Calculated properties

compound, symmetry, system, functional, remark, result
"hydrogen interstitial (H_i) in low-density amorphous InGaZnO4, density 4.75 g/cc", -, "In–H configuration (1.76 Å), 2.71 Å between H and the closest O, charge state q = -1", DFT-r2SCAN, a learned potential made the glass; this method's wavenumbers just missed their lab check, highest harmonic wavenumber of H 1622 cm-1; Bader charge of H -0.37 e
"O_i defect in amorphous In-Ga-Zn oxide, cation ratio In:Ga:Zn = 4:2:3", -, "at a site where it rests at charge 0 as a peroxide ion, with O bonded to Zn at 1.91 Å, Zn at 2.05 Å, and O bonded to In at 2.13 Å, In at 2.28 Å, In at 2.52 Å, Fermi level at the conduction band minimum, against ½O2", DFT-HSE06, "a learned potential made the glass; not checked against measurements, and a related check on crystals missed; a single hole may be bound too weakly; one site in one model", formation energy (charge -1) 1.20 eV
gas-phase ion-pair formation e⁻ + GeF4(NCMe) → GeF4⁻ + MeCN⁺ + e⁻, -, NCMe: acetonitrile, r²SCAN-D4//ωB97X-D3(BJ), not checked against measurements, thermochemical threshold energy at 0 K 10.47 eV
gas-phase reaction SiCpH3 → SiCpH2 + H, -, -, a collision-limit estimate on ωB97M(2)//PBE0-D3(BJ), not checked against measurements, log10 of an upper bound on the high-pressure rate constant in s⁻¹ (200 °C) -25.5; log10 of an upper bound on the high-pressure rate constant in s⁻¹ (300 °C) -18.1; log10 of an upper bound on the high-pressure rate constant in s⁻¹ (400 °C) -12.8
amorphous In-Ga-Zn-O (In:Ga:Zn = 1:1:2), -, "Ga atom (neighbours O at 1.80, 1.85 and 1.87 Å; nearest metal Zn at 2.79 Å; 1.86 Å from the defect) with the most spin in its sphere at an O vacancy (charge +1; the missing O was bonded to 2 In, 1 Ga and 1 Zn; nearest metals Ga at 1.9 Å, In at 2.1 Å, Zn at 2.5 Å, In at 2.7 Å and Ga at 3.0 Å)", HSE06 on r²SCAN geometries, a learned potential made the glass; this form is never the stable one in HSE06, net s spin on the atom (in its PAW sphere) 0.055 electrons; net p spin on the atom (in its PAW sphere) 0.071 electrons; net d spin on the atom (in its PAW sphere) 0.011 electrons
diamond cubic silicon, "Fd-3m, #227", "N–Sb complex (N(i)–Sb(Si)), charge +2, Cs symmetry, local vibrational mode: the 2nd highest of 2", DFT-r2SCAN, -, "harmonic wavenumber 841 cm-1; harmonic wavenumber (64-site cell, one k-point) 854 cm-1; harmonic wavenumber (¹⁵N in place of ¹⁴N at the defect's N) 819 cm-1"
pristine ruthenium (0001) substrate, -, "surface Ru atom (bonded to H and 9 Ru; level with the adsorbate-free surface's top heavy atom; one of 2 alike) beside reacted SiH2 (split into SiH (on Ru) and H (on Ru)), adsorbate coverage of 0.99 per nm²", r²SCAN+rVV10, other products may be lower, bond length Ru-H 1.96 Å; shortest bond length Ru-Ru 2.58 Å; longest bond length Ru-Ru 2.73 Å
Pd_Te in free-standing monolayer 2H-MoTe2, -, -, rev-vdW-DF2, "a lower bound, as the guest's own compounds aren't counted; not checked against measurements", "formation energy when neutral (Mo-rich, with Pd from fcc Pd) 1.75 eV; formation energy when neutral (Te-rich, with Pd from fcc Pd) 2.01 eV"
splitting of chemisorbed Al(CH3)Br into adsorbed Al(CH3) and a bromine adatom on Al-terminated Al3Ti(110), -, -, optB88-vdW//rev-vdW-DF2, this method puts whole depositions too far uphill, reaction energy (each species adsorbed separately) 0.20 eV
one Cu dopant at a first-layer Rh lattice site of the Rh(111) slab, -, -, rev-vdW-DF2, -, height of Cu above the clean surface's top atoms 0.05 Å; displacement of Cu from the lattice site 0.05 Å; distance from Cu to the nearest Rh 2.69 Å; Bader charge of Cu 0.15 e; largest displacement of a host atom 0.02 Å
hexagonal lanthanum oxide, -, Sr at the La position (Sr(La)), DD-RSH-CAM, -, "distance from the Sr atom to its nearest neighbour, O (charge +2) 2.40 Å; displacement of the Sr atom from the lattice site (charge +2) 0.43 Å; distance from the Sr atom to its nearest neighbour, O (charge +1) 2.36 Å; displacement of the Sr atom from the lattice site (charge +1) 0.31 Å; distance from the Sr atom to its nearest neighbour, O (charge -1) 2.43 Å; displacement of the Sr atom from the lattice site (charge -1) 0.01 Å"
gaseous PN⁺, -, "doublet, cation of: phosphorus mononitride", ωB97X-D3(BJ), -, Hirshfeld charge on the P atom 0.91 e; Hirshfeld charge on the N atom 0.09 e; Hirshfeld spin population on the P atom 0.07; Hirshfeld spin population on the N atom 0.93
V_O in a-In-Ga-Zn-O (In:Ga:Zn = 3:1:1), -, "168-atom model no. 1, E_F = E_CBM, chemical potential from ½O2", DFT-r2SCAN, a learned potential made the glass; not checked against measurements, lowest formation energy plus long-range migration barrier (charge +2) 2.90 eV
BClBr⁻(g) → BCl⁻(g) + Br(g), -, -, ωB97M-V//ωB97X-D3(BJ), not checked against measurements, dissociation energy at 0 K 4.22 eV
neutral Ne atom interacting with a neutral Co atom in vacuum, -, "b = 0 trajectory on the lowest electronic state found, as a function of relative translational energy", scalar-relativistic PBE0, not checked against measurements, distance of closest approach (at 1000 eV) 0.4058 Å; distance of closest approach (at 3000 eV) 0.2613 Å
gas-phase dissociation Ta(NEtMe) → Ta + NEtMe, -, -, CCSD(T)//ωB97X-D3(BJ), not checked against measurements; an atom's spin-orbit lowering may be too small, bond dissociation energy at 0 K 3.54 eV